With PBEsol, we obtain for a neutral interstitial oxygen atom in rock-salt NTi (Fm$\bar{3}$m) (32 atoms per supercell) a density of states N(E) averaged over approximately E$_F$ ± 0.4 eV of 0.424 states/eV per atom. Calculations on a neutral vacancy on the silicon sublattice (next to 3 Pd, 2 Si and 4 Ti) in orthorhombic PdSi$_2$Ti (Pmc2$_1$) (32 atoms per supercell) with r2SCAN yield a density of states N(E) averaged over approximately E$_F$ ± 0.4 eV of 0.503 states/eV per atom. With optB86b-vdW, we obtain for trigonal ordered TiS$_{1.5}$Se$_{0.5}$ (P3m1) (remark: doubtful: the average over energy may be far from the value at the Fermi level itself, and can even change the other way) a density of states N(E) averaged over approximately E$_F$ ± 0.4 eV of 0.421 states/eV per atom. With LDA, we obtain for a substitutional potassium impurity at the lanthanum site in tetragonal LaPd$_2$Sb$_2$ (P4/nmm) (sublattice concentration 1/6) a density of states N(E) averaged over approximately E$_F$ ± 0.4 eV of 0.416 states/eV per atom. With r²SCAN+D3(BJ), we obtain for a neutral vacancy on the lithium sublattice (13-fold site) in rhombohedral Li$_2$Si (R$\bar{3}$m) (24 atoms per supercell) a density of states N(E) averaged over approximately E$_F$ ± 0.4 eV of 0.174 states/eV per atom. With PBEsol, we obtain for a neutral nitrogen-on-phosphorus antisite in rhombohedral Ga$_2$NP (R3m) (28 atoms per supercell) a density of states N(E) averaged over approximately E$_F$ ± 0.4 eV of 0.056 states/eV per atom. With PBEsol, we obtain for a neutral vacancy on the vanadium sublattice in rutile O$_2$V (24 atoms per supercell) a density of states N(E) averaged over approximately E$_F$ ± 0.4 eV of 0.329 states/eV per atom, an electron spin polarization in an energy window around E$_F$ of 52.26 %, a total magnetization of the cell of 2.928 Bohr magnetons and a maximum local spin moment of 0.561 Bohr magnetons. Calculations on monoclinic Cr$_3$MoO$_8$ (Pm) with optB88-vdW yield a density of states N(E) averaged over approximately E$_F$ ± 0.4 eV of 0.366 states/eV per atom, an electron spin polarization in an energy window around E$_F$ of 65.87 % and a maximum local spin moment of 2.434 Bohr magnetons.